Simulation summary

[r2SCAN+rVV10] In2Te2Se (110) surface [#9] (remark: may be polar): surface energy = 0.52 J/m2
[r2SCAN] Li2Mg3Si2 (01-15) surface [#166]: surface energy = 0.80 J/m2
[r2SCAN+rVV10] CdIn4As4Se (11-20) surface [#160]: surface energy = 0.65 J/m2
[r2SCAN+U] SrMn2F6 (11-22) surface [#162]: surface energy = 0.54 J/m2
[r2SCAN] Ca3Rh4Ge13 (100) surface [#223]: surface energy = 0.88 J/m2
[r2SCAN] orthorhombic CaNbO3 (010) surface: surface energy = 1.34 J/m2
[r2SCAN] orthorhombic Sr2Ge [Pnma], (011) surface: surface energy = 0.63 J/m2
[r2SCAN] Mn5Ni8Sn3 (11-23) surface [#166]: surface energy = 1.58 J/m2
[r2SCAN] powellite (CaMoO4), (112) slab: surface energy = 0.63 J/m2
[r2SCAN] Sc3TiO6 [R-3], (10-10) surface (remark: may be polar): surface energy = 1.50 J/m2
[r2SCAN] Zr2FeCo3 (11-20) surface [#166]: surface energy = 2.44 J/m2
[r2SCAN] HfNb2Mo (114) surface [#71]: surface energy = 2.50 J/m2
[r2SCAN] Heusler Co2ZrSn (110) surface: surface energy = 1.95 J/m2
[r2SCAN] Hg4SiS6 (001) surface [#9]: surface energy = 0.28 J/m2
[r2SCAN+rVV10] Al2CS (112) surface [#122]: surface energy = 1.73 J/m2
[r2SCAN] Nb4GaC2 (0001) surface [#194]: surface energy = 2.49 J/m2